DFT results

Task: estimate the HSE06 with spin-orbit coupling where it matters, averaged at 300 K, over all directions result for Cd2 O1 S1 in I-42d.
Answer: average hole effective mass (HSE06) 0.99 m₀

Q: What does HSE06 with spin-orbit coupling where it matters, averaged at 300 K, over all directions give for Cd1 O4 Sr3 in Pm-3m?
A: The average hole effective mass (HSE06) is 0.92 m₀.